DFT results

r2SCANh gives hexagonal Y₂RbCsSe₄ (space group P6̄m2, hexagonal) a V/N of 31.5 Å^3/atom. r2SCAN predicts that orthorhombic Ga₂InAuLa (space group Imm2, orthorhombic) has a V/N of 22.1 Å^3/atom. PBEsol gives tetragonal RaLi₂SiS₄ (space group I4̄2m, tetragonal) a V/N of 22.2 Å^3/atom. vdW-DF3-opt2 predicts that rhombohedral Bi₃SbSe₆ (space group R3m, rhombohedral) has a V/N of 28.4 Å^3/atom.